Calculations on the (010) face of Hf4CN (Cmmm, no. 65) (7.6 Å film) with DFT (PBE) yield a density of states within about 0.2 eV of the Fermi level of 0.834 states/eV per atom. Calculations on the (100) face of CoPtSi2 (Pmn21, no. 31) (10.3 Å film) with r2SCAN meta-GGA yield a density of states within about 0.2 eV of the Fermi level of 0.340 states/eV per atom. Calculations on the (0001) face of 4H-elemental silver (P63/mmc, no. 194) (4.8 Å film) with DFT-LDA (remark: doubtful) yield a density of states within about 0.2 eV of the Fermi level of 0.302 states/eV per atom. Calculations on the (110) face of CsCl-type LiHg (Pm-3m, no. 221) (4.6 Å film) with DFT (PBEsol) yield a density of states within about 0.2 eV of the Fermi level of 0.577 states/eV per atom. Calculations on the (110) face of rock-salt indium monoselenide (Fm-3m, no. 225) (6.3 Å film) with PW91 (remark: doubtful) yield a density of states within about 0.2 eV of the Fermi level of 0.379 states/eV per atom. Calculations on the (010) face of FeNiB2 (Amm2, no. 38) (8.6 Å film) with DFT (PBEsol) yield a density of states within about 0.2 eV of the Fermi level of 0.567 states/eV per atom, a spin polarisation near the Fermi level of -23.15 % and a largest spin moment on one atom of 1.866 μB. Calculations on the (110) surface of Ti2MoAl (Fm-3m) (8.9 Å film) with DFT (PBEsol) yield a density of states within about 0.2 eV of the Fermi level of 1.034 states/eV per atom. With DFT (PBE), we obtain for RhTe2 (Pnnm) a density of states within about 0.2 eV of the Fermi level of 0.729 states/eV per atom. With r2SCAN meta-GGA, we obtain for FePtNi2 (Pmmm, no. 47) a density of states within about 0.2 eV of the Fermi level of 0.778 states/eV per atom, a mean Fermi velocity of 3.297 10⁵ m/s, a spin polarisation near the Fermi level of -59.01 % and a largest spin moment on one atom of 3.188 μB. With DFT (PBE), we obtain for the (010) face of NbV (Cmmm, no. 65) (4.6 Å film) a density of states within about 0.2 eV of the Fermi level of 1.520 states/eV per atom. Calculations on the (100) surface of IrPtO4 (P-421m) (9.1 Å film) with DFT (PBE) yield a density of states within about 0.2 eV of the Fermi level of 0.609 states/eV per atom. Calculations on the (100) face of Ru5Rh (C2/m, no. 12) (13.1 Å film) with r2SCAN meta-GGA yield a density of states within about 0.2 eV of the Fermi level of 1.181 states/eV per atom. With DFT (PBE), we obtain for Ga2NP (P3m1, no. 156) a density of states within about 0.2 eV of the Fermi level of 0.084 states/eV per atom. With DFT (PBEsol), we obtain for the (001) face of MoPt2-type VPt2 (12.6 Å film) a density of states within about 0.2 eV of the Fermi level of 1.121 states/eV per atom. Calculations on a (11-20) surface slab of CoCu (about 7 Å thick, with Ru for the outermost Co) with DFT (PBE) yield a density of states within about 0.2 eV of the Fermi level of 0.968 states/eV per atom, a spin polarisation near the Fermi level of -39.69 % and a largest spin moment on one atom of 1.719 μB. With PBE+D3(BJ), we obtain for a two-dimensional structure of tantalum(IV) sulfide (R-3m, no. 166) (3 layers) a density of states within about 0.2 eV of the Fermi level of 0.484 states/eV per atom. With DFT (PBE), we obtain for the (010) face of PdNiGeSi (Pmn21, no. 31) (5.7 Å film) a density of states within about 0.2 eV of the Fermi level of 0.550 states/eV per atom. With DFT (PBE), we obtain for the (010) face of PdNiTe4 (C2/m, no. 12) (4.0 Å film) a density of states within about 0.2 eV of the Fermi level of 0.652 states/eV per atom. Calculations on a (001) surface slab of vanadium monoboride (about 9 Å thick, with Ni for the outermost V) with DFT (PBE) yield a density of states within about 0.2 eV of the Fermi level of 0.558 states/eV per atom. With r²SCAN+D4, we obtain for the (100) face of SrCu2Sb2 (P4/nmm, no. 129) (4.5 Å film) (remark: doubtful) a density of states within about 0.2 eV of the Fermi level of 0.361 states/eV per atom. With DFT (PBEsol), we obtain for Ti4CN (Cmmm, no. 65) a density of states within about 0.2 eV of the Fermi level of 0.574 states/eV per atom. Calculations on PbTl2GeTe2 (R3m, no. 160) with DFT-LDA yield a density of states within about 0.2 eV of the Fermi level of 0.118 states/eV per atom. With DFT (PBEsol), we obtain for TiMoAlC (P-3m1, no. 164) a density of states within about 0.2 eV of the Fermi level of 0.304 states/eV per atom, a shear modulus (Hill average) of 128.6 GPa, a Young's modulus (Hill average) of 309.2 GPa, an elastic constant C11 of 336.5 GPa, an elastic constant C12 of 76.66 GPa and an elastic constant C13 of 105.5 GPa. With WC, we obtain for the (111) face of L12 scandium trialuminide (9.4 Å film) (remark: doubtful) a density of states within about 0.2 eV of the Fermi level of 0.488 states/eV per atom. With PW91, we obtain for NiCu5 (C2/m) a density of states within about 0.2 eV of the Fermi level of 0.413 states/eV per atom. With PBE+D3(BJ), we obtain for the (001) face of AuIn4 (Ccce, no. 68) (6.4 Å film) a density of states within about 0.2 eV of the Fermi level of 0.533 states/eV per atom. With DFT (PBE), we obtain for the (10-10) face of hcp nickel (P63/mmc, no. 194) (12.9 Å film) a density of states within about 0.2 eV of the Fermi level of 2.015 states/eV per atom, a spin polarisation near the Fermi level of -83.31 % and a largest spin moment on one atom of 0.711 μB. With optB88-vdW, we obtain for the (11-20) face of TaNbCN (R3m, no. 160) (7.9 Å film) a density of states within about 0.2 eV of the Fermi level of 0.403 states/eV per atom. Calculations on the (11-20) face of Zr2InC MAX phase (P63/mmc, no. 194) (8.3 Å film) with r²SCAN+rVV10 yield a density of states within about 0.2 eV of the Fermi level of 0.718 states/eV per atom. With DFT (PBE), we obtain for orthorhombic OsB2 (Pmmn) a density of states within about 0.2 eV of the Fermi level of 0.204 states/eV per atom. Calculations on the (100) face of titanium monosilicide (Cmmm, no. 65) (7.3 Å film) with r2SCAN meta-GGA yield a density of states within about 0.2 eV of the Fermi level of 0.627 states/eV per atom. Calculations on a (110) surface slab of cerium monosulfide (about 10 Å thick, with Mn for the outermost Ce) with DFT (PBE) (remark: doubtful) yield a density of states within about 0.2 eV of the Fermi level of 1.763 states/eV per atom, a spin polarisation near the Fermi level of -73.61 % and a largest spin moment on one atom of 3.424 μB.